Calculated properties

compound	symmetry	case	method	remark	result
a 6-atom Au cluster on bare wurtzite ZnO(10-10)	-	unreacted with the surface	r2SCAN+rVV10	this method missed its lab check; a larger cell may hold a lower, longer shape	energy of the heaped or upright form less the flat-lying form -0.10 eV
α-AlF₃(011̄2), five-coordinated site	-	ligand transfer F* + SiCl4 → Cl* + SiFCl3, which hands Cl to a top Al atom (originally bonded to 5 F), cell area 1.92 nm²	r2SCAN+rVV10	not checked against measurements; the ligand ends on another atom	ΔE (separated reactants → separated products) -0.19 eV; desorption energy of the product molecule 0.43 eV
Si dangling bond (three O back bonds) near the SiO₂/Si(001) interface (model 3)	-	3.6 Å into the amorphous SiO2 from interface 2, total charge 0, reaction: Si• + H2O → Si-OH + H	HISS	one path at one site in one model; the released atom ends up bonded, not free; not checked against measurements	initial-state energy on the reaction path, measured from the bare neutral dangling bond and isolated H₂O -0.23 eV; ΔETS vs. DB⁰ + H₂O(g) 0.90 eV
isolated neutral Li–Co atom pair	-	lowest electronic state found, unrestricted calculation	scalar-relativistic r2SCAN	-	expectation value of S² at a separation of 1.3 Å 2.08; expectation value of S² at a separation of 1.4 Å 2.07; expectation value of S² at a separation of 1.5 Å 2.05; expectation value of S² at a separation of 1.6 Å 2.04; expectation value of S² at a separation of 1.8 Å 2.05; expectation value of S² at a separation of 2 Å 2.06
the gas-phase dissociative ionization e⁻ + GeF2I2 → GeF2I + I⁺ + 2 e⁻	-	-	ωB97M-V//ωB97X-D3(BJ)	not checked against measurements	thermodynamic threshold (T = 0 K) 12.74 eV
amorphous In-Ga-Zn oxide (In:Ga:Zn = 1:1:4)	-	O atom (neighbours Zn at 1.90 Å (which has 3 O), Zn at 1.97 Å (4 O), Zn at 1.98 Å (4 O), Zn at 2.25 Å (5 O); 2.46 Å from the defect) at interstitial H (charge 0; as H on metal; nearest metals Zn at 1.7 Å, In at 2.0 Å, Zn at 2.7 Å, In at 2.8 Å and Zn at 3.2 Å)	r2SCAN	a learned potential made the glass; the structure isn't a minimum in HSE06; this form is never the stable one in HSE06	atomic s spin population ρs in the PAW sphere 0.003 electrons; p contribution to the atom's net spin in its projector augmented-wave (PAW) sphere 0.110 electrons
SiClI₂ adsorbed on Si-terminated t-WSi₂(112)	-	-	rev-vdW-DF2	-	net QTAIM charge on the adsorbate -0.26 e; adsorbate-induced work function change, one adsorbate per 1.24 nm² 0.29 eV; highest-frequency harmonic mode of the adsorbate 511 cm-1
TiO₂ (rutile phase, 8-f.u. supercell, 1 Ti replaced with Sn)	-	film orientation: (001), biaxial strain: +2%, SG: P1, axes: ideal rutile cell, a ≤ b	PBEsol on r2SCAN+rVV10 geometries	this method missed its lab check	clamped-ion permittivity ε∞,a 6.41; high-frequency dielectric constant along b 6.43; high-frequency dielectric constant along c 7.94
aqueous cleavage of the Si-C bond of Si(OH)3-CH=CH2 (a cluster model of a low-k film, as made or after a plasma) by water	-	direct pathway with no adduct intermediate, in pure water, 3 extra water molecules treated explicitly	r2SCAN-D4/SMD//B3LYP-D4	this method missed its lab check; the change with temperature is unreliable; a lower path may exist	common logarithm of the transition-state theory (TST) rate per bond per second in pure water at 80 °C -9.5; common logarithm of the transition-state theory (TST) rate per bond per second in pure water at 160 °C -7.0
gas-phase dissociative electron attachment e⁻ + ZnMe(NEt2) → ZnMe⁻ + NEt2	-	-	PBE0-D3(BJ)//ωB97X-D3(BJ)	not checked against measurements	thermodynamic threshold (T = 0 K) 2.16 eV
elementary step AlHCl* → AlH* + Cl* at the Al/Ir-terminated (110) surface of IrAl	-	-	harmonic transition-state theory on RPBE//rev-vdW-DF2	-	base-10 logarithm of the per-site reverse rate constant in s⁻¹ at 300 °C and unit coverages 11.7
monoclinic hafnium oxide	#14	(La_Hf + Va_O) complex, charge -2, spin 1/2, on the O site with 3 Hf at a mean 2.08 Å, about C1 symmetry, nucleus: Hf with 7 O at 2.05 to 2.24 Å, 3.53 Å from the atom with the most spin	PBEsol on HSE06 geometries	hardly checked against measurements for such a metal; the orbital term is left out, and may be large; the isotropic part lacks core polarization	¹⁷⁷Hf Fermi contact hyperfine interaction 14.4 MHz; dipolar ¹⁷⁷Hf hyperfine coupling constant T (A∥ = a_iso + 2T) 0.56 MHz
monoclinic ZrO2	P21/c	interstitial H, in the lowest form on its migration path	PBEsol	a rival form or path lies close; not checked against measurements	lowest principal value of the elastic dipole tensor for q = +1, EF = E_VBM (positive = expansive) -2.7 eV; elastic dipole P_mid (intermediate eigenvalue, positive for outward expansion of the crystal), charge +1, EF = VBM -0.2 eV; P1 in the +1 charge state for EF = Ev (elastic dipole principal values ordered P1 ≥ P2 ≥ P3, positive for dilatation of the crystal) 4.3 eV
gas-phase ion-pair formation e⁻ + GeMe3(NC4H8) → GeMe2(NC4H8)⁺ + CH3⁻ + e⁻	-	ligand: pyrrolidino	B2GP-PLYP-D3(BJ)//ωB97X-D3(BJ)	not checked against measurements	thermodynamic threshold (T = 0 K) 8.81 eV
gas-phase dissociation Ru(CO)3(thf)⁻ → Ru(CO)2(thf)⁻ + CO	-	thf: tetrahydrofuran	ωB97M-V//ωB97X-D3(BJ)	not checked against measurements	dissociation energy D_0 1.69 eV
a free-standing (10-10) film of 12 cation layers cut from α (corundum, R-3c) Al2O3	-	indexed on a 4.8 × 4.8 × 13.0 Å cell, at +2% biaxial strain, bare	PBEsol on r2SCAN+rVV10 geometries	not checked against measurements	specific surface energy (mean of both faces, relative to the equally strained crystal) 2.25 J/m2; energy relative to the bulk α (corundum, R-3c) phase without strain 387.7 meV per cation; energy of the equally strained crystal that it was cut from relative to the bulk α (corundum, R-3c) phase without strain 13.3 meV per cation; vacuum-level difference ΔE_vac between the two sides (absolute value) 0.00 eV
perovskite-type BaTiO₃ in which tin replaces 1 of the titanium atoms in 8 formula units	-	SG R3m, σij = 0	r2SCAN+rVV10	not checked against measurements	largest oxygen shift from the ideal position 0.08 angstrom
bare Co(0001) surface	-	reaction [C6H5N]H* + CoCp2 → [C6H5N]Co(C5H5)* + CpH (CoCp2 = bis(cyclopentadienyl)cobalt) at a full inhibitor layer of aniline (bound by aniline → C6H6N* + ½ H2; 2.0 per nm²), less one molecule per cell,, 1.47 nm² surface unit cell, gas-phase pressure of 10 Pa	transition-state theory on rev-vdW-DF2//r2SCAN+rVV10	not checked against measurements; a structure isn't fully relaxed; from a constrained structure, not a true saddle; the final products' energy is unknown; with estimated vibrations	log10 of the net turnover frequency in s⁻¹ at 150 °C, neglecting competing reactions -23.6; log10 of the net turnover frequency in s⁻¹ at 250 °C, neglecting competing reactions -19.3; log10 of the net turnover frequency in s⁻¹ at 350 °C, neglecting competing reactions -16.4
bare Cu(111) surface	-	reaction [C2H2O2]H* + RuO4 → [C2H2O2]ORuO2(OH)* at a full inhibitor layer of acetic acid (bound by AcOH → C2H3O2* + ½ H2; 6.7 per nm²), 1.48 nm² surface unit cell, gas-phase pressure of 10 Pa	transition-state theory on optB88-vdW//r2SCAN+rVV10	not checked against measurements; from a constrained structure, not a true saddle; with estimated vibrations	log10 of the reverse rate constant in s⁻¹ at 250 °C 9.0
elementary step CH₂CN* → CH₂* + CN* on CoAl(110) with mixed Al/Co termination	-	-	harmonic transition-state theory on optB88-vdW//rev-vdW-DF2	the same calculation in rev-vdW-DF2 missed its lab check on barriers	log10 k_fwd (s⁻¹) at 200 °C 1.3; log10 k_fwd (s⁻¹) at 300 °C 3.3; log10 k_fwd (s⁻¹) at 400 °C 4.8; base-10 logarithm of the per-site reverse rate constant in s⁻¹ at 300 °C and unit coverages 3.1
amorphous InGaZnO4	-	Ga atom (bonded to 5 O; 2.33 Å from the defect) at an O vacancy holding two H (charge +2; as one H on metal and a hydroxyl; the missing O was bonded to 1 In and 2 Ga; nearest metals Ga at 1.9 Å, Ga at 2.1 Å, In at 2.3 Å, Zn at 2.9 Å and Zn at 3.1 Å)	HSE06 on r2SCAN geometries	such values missed their lab check; a learned potential made the glass; includes a lasting rearrangement of the glass; the sign means little, as η is near 1	⁷¹Ga QCC (C_Q) -13.9 MHz
pristine Ru(0001)	-	surface Ru atom (bonded to 9 Ru, and to C of the adsorbate; 0.1 Å above the adsorbate-free surface's top heavy atom) beside intact adsorbed hexafluoroacetylacetone (enol), areal coverage of 0.99 per square nanometer	r2SCAN+rVV10	-	d_min(Ru–Ru) 2.61 angstrom; Ru-Ru bond length (max) 2.77 angstrom; substrate–adsorbate bond distance d(Ru–C) 2.19 angstrom
elementary step Ti(NH₂)(HF)F₂* → Ti(NH₂)F₂* + HF* on TiN(100) with mixed N/Ti termination	-	-	harmonic transition-state theory on rev-vdW-DF2	this method missed its lab check on barriers; freeing the products takes more than this barrier; a reactant or product has no intact minimum	log10 k_fwd (s⁻¹) at 200 °C 9.5; log10 k_fwd (s⁻¹) at 300 °C 10.1; log10 k_fwd (s⁻¹) at 400 °C 10.5
amorphous Ga-Zn oxide (Ga:Zn = 1:2)	-	Ga atom (neighbours O at 1.82, 1.84, 1.88 and 1.88 Å; nearest metal Ga at 2.83 Å; 4.14 Å from the defect) at an O vacancy (charge +1; the missing O was bonded to 1 Ga and 2 Zn; nearest metals Ga at 1.8 Å, Zn at 2.1 Å, Zn at 2.3 Å, Zn at 3.2 Å and Ga at 3.4 Å)	r2SCAN	not checked against measurements; a learned potential made the glass; it may ionize in a larger cell; this method's Ga and In couplings were 30 to 70% too small in two measured radicals; the isotropic part lacks core polarization; this form is never the stable one in HSE06	⁶⁹Ga isotropic hyperfine coupling constant 101 MHz; principal value of A(⁶⁹Ga) with the smallest magnitude 99.0 MHz; ⁶⁹Ga hyperfine principal value (intermediate in magnitude) 100 MHz; principal ⁶⁹Ga HFCC (largest in magnitude) 106 MHz
rutile SnO2	P42/mnm	Ga on Sn's site	DD-RSH-CAM	this method missed its lab check on levels	E_ZPL (electron capture, initial charge 0) 2.17 eV; relaxation energy for electron capture in charge state 0 1.43 eV; avg. phonon energy (e⁻ capture at q = 0) 52 meV; lower-bound Huang-Rhys factor for capture of an electron by the defect with charge 0 27.3; classical ΔEb for nonradiative electron capture at charge 0 0.10 eV; vertical emission energy for radiative electron capture by the 0 state 0.74 eV
amorphous In-Ga oxide (In:Ga = 1:1)	-	O atom (bonded to 1 In and 2 Ga; 3.14 Å from the defect) at an O vacancy (charge 0; the missing O was bonded to 2 In and 1 Ga; nearest metals In at 1.8 Å, In at 2.3 Å, Ga at 3.0 Å, Ga at 3.1 Å and Ga at 3.3 Å)	HSE06 on r2SCAN geometries	such values missed their lab check; a learned potential made the glass	¹⁷O quadrupolar coupling constant C_Q 5.66 MHz
non-polar orthorhombic (Pbcn) HfO2 with Si on 6.25% of the cation sites and uncompensated vacancies on 1.56% of the O sites	-	stress-free, one quasi-random Hf30Si2O63 cell	r2SCAN+rVV10	-	Q_Bader(Si), mean 3.32 e; Q_Bader(Hf), mean 2.69 e; Q_Bader(O), mean -1.39 e
zircon-type hafnium silicate	-	N_O, charge +2, spin 1/2, about C1 symmetry, nucleus: Si with 4 O at 1.60 to 1.77 Å, 2.57 Å from the atom with the most spin	PBEsol on HSE06 geometries	a lower, rearranged state exists; the isotropic part lacks core polarization	²⁹Si isotropic hf coupling (Axx + Ayy + Azz)/3 -23.6 MHz; b(²⁹Si) (A∥ = a + 2b) -3.50 MHz
phosphosilicate glass with one P to eight Si (modelled as Si32P4O74)	-	reaction Si-O + HBr → Si-Br + H-O of one molecule with one Si-O bond, at one 1.63 Å bond picked for a low product, with the attacked Si bonded to 4 O, and the leaving O to 2 Si at an angle of 137° to the bond	r2SCAN on r2SCAN+rVV10 geometries	barely checked against measurements; the glass is a bond-switching model; probably about 0.2 eV too low, to judge by coupled cluster on molecules	E(TS) − E(free molecule) − E(empty glass) 2.54 eV; barrier to reaction from the molecule's energetically most favourable state beside the bond 2.69 eV
gas-phase dissociation HNO3⁺ (in loosely held pieces) → NO3 + H⁺	-	parent molecule: nitric acid	ωB97M-V//ωB97X-D3(BJ)	not checked against measurements	dissociation energy D_0 6.66 eV
amorphous indium zinc oxide with an atomic In:Zn ratio of 1:3	-	In atom (bonded to 5 O; 2.50 Å from the defect) at an O vacancy holding two H (charge +2; as one H on metal and a hydroxyl; the missing O was bonded to 1 In and 3 Zn; nearest metals Zn at 1.9 Å, Zn at 1.9 Å, In at 2.4 Å, Zn at 2.5 Å and Zn at 3.0 Å)	r2SCAN	not checked against measurements; a learned potential made the glass; without the cell's charged background, about 0.2 eV higher per unit of positive charge; with the core hole its sign may differ	In 1s XPS binding energy shift (initial-state approximation) referenced to the mean of all In sites in the defect-free film 0.18 eV; defect-induced initial-state shift in the In 1s binding energy of the same atom 0.24 eV
amorphous indium gallium zinc oxide with an atomic ratio of In:Ga:Zn = 5:1:6	-	O atom (bonded to 1 In, 2 Ga and 1 Zn; 2.88 Å from the defect) at an O vacancy holding one H (charge -1; as H on metal; the missing O was bonded to 1 In, 1 Ga and 1 Zn; nearest metals Ga at 1.8 Å, Zn at 2.1 Å, In at 2.7 Å, In at 3.0 Å and Zn at 3.0 Å)	r2SCAN	not checked against measurements; a learned potential made the glass; it may ionize in a larger cell; metals trap two of the electrons, and in HSE06 such forms are almost never as stable as charge +1; includes a lasting rearrangement of the glass; without the cell's charged background, about 0.2 eV higher per unit of positive charge; with the core hole its sign may differ	O 1s XPS binding energy shift (initial-state approximation) referenced to the mean of all O sites in the defect-free film 0.97 eV; defect-induced initial-state shift in the O 1s binding energy of the same atom 0.17 eV